formula; system; method; remark; result
amorphous SiO2 with 4.1 OH per 100 Å² of surface; "reaction Mo(CO)6 → Mo(CO)5* + CO at a full inhibitor layer of acetic acid (bound by AcOH + OH* → C2H3O2* + H2O; 3.4 per nm²), less one molecule per cell,, A = 1.45 nm² per cell"; r2SCAN+rVV10; "not checked against measurements; one patch of a glass that a learned potential made; the slab has a lower form"; "ΔE‡ relative to the separated reactants 0.75 eV; ΔE‡ (from the adsorbed state) 1.40 eV; change in transition-state energy due to the inhibitor (inhibited − uninhibited, most favorable site on each) 0.38 eV; reaction energy to the adsorbed products, relative to the separated reactants 0.44 eV; reaction energy from the separated reactants to the separated products 0.65 eV"
short-circuited Mo(110)/Hf0.5Zr0.5O2(001)/Mo(110) capacitor with a polar Pca2_1 film; film thickness 8 cation layers, ordered cations, bcc Mo constrained to the film's in-plane lattice, abrupt junctions, one domain, P vs. cubic fluorite, F inserted at the top interface at 1/2 per cation of the last plane; PBEsol with a finer k-mesh on r2SCAN+rVV10 geometries; not checked against measurements; [E(P↑) − E(P↓)]/A -0.15 J/m^2
Cr + Bi system (two neutral atoms in free space); state: lowest found, energy reference: free atoms; scalar-relativistic MP2; not checked against measurements; "interatomic potential energy U(r) at r = 0.45 Å 3532.9 eV; interatomic potential energy U(r) at r = 0.5 Å 2572.5 eV; interatomic potential energy U(r) at r = 0.6 Å 1409.6 eV; interatomic potential energy U(r) at r = 0.7 Å 800.9 eV; interatomic potential energy U(r) at r = 0.8 Å 481.0 eV; interatomic potential energy U(r) at r = 0.9 Å 304.0 eV"
amorphous InGaZnO_x (In/Ga/Zn molar ratio 4/2/3); "O atom (bonded to 3 In and 1 Zn; 3.88 Å from the defect) at interstitial H (charge -1; as H on metal; nearest metals In at 1.8 Å, Zn at 2.3 Å, In at 2.8 Å, Zn at 3.0 Å and Zn at 3.1 Å)"; HSE06 on r2SCAN geometries; "such values missed their lab check; a learned potential made the glass; usually not the lowest form at this charge"; oxygen-17 quadrupolar coupling C_Q -2.08 MHz